First-principles data

1. indium zinc oxide (amorphous, 1 In per 3 Zn), Zn atom (neighbours O at 1.87, 1.87 and 1.89 Å; nearest metal Zn at 3.10 Å; 2.71 Å from the defect) at an O vacancy (charge +2; the missing O was bonded to 1 In and 3 Zn; nearest metals Zn at 2.0 Å, Zn at 2.3 Å, In at 2.6 Å, Zn at 2.7 Å and Zn at 3.3 Å): HSE06 ΔSCF on r2SCAN geometries (remark: not checked against measurements; a learned potential made the glass; without the cell's charged background, about 0.2 eV higher per unit of positive charge) Zn 2p BE shift vs. mean Zn BE of the defect-free film 0.33 eV
2. ligand substitution in water ([Fe(C₃H₂O₄)(H₂O)₄]⁺ + C₃H₂O₄²⁻ ⇄ [Fe(C₃H₂O₄)₂(H₂O)₂]⁻ + 2 H₂O), ligand, in any protonation state: malonate: PBE0-D3(BJ)/SMD//B3LYP-D4 with 12 explicit outer waters (remark: the same calculation in ωB97M-V/SMD missed its lab check; the method's mean absolute error on like measurements is 2.2 log units) lg K for complex formation at 25 °C 8.2